Task: estimate the r2SCAN+rVV10 result for an O vacancy near the interface of amorphous Al2O3 on monolayer WSe2 (2.1 Å into the amorphous Al2O3 from interface 1, at a site bonded to 3 Al) (remark: one site in one model; not converged with the cell's size; a lower structure may be missing; the same calculation in HSE06 missed its lab check).
Answer: transition level above valence band of monolayer WSe2 (+2/0) 1.40 eV